Computed values

Within r²SCAN, tetragonal perovskite KNbO3 is found to have a distance to the next valence band of 0.18 eV.

SnBr4·5H2O in No. 15 was studied in r2SCAN+rVV10, where its distance to the next valence band equals 0.00 eV.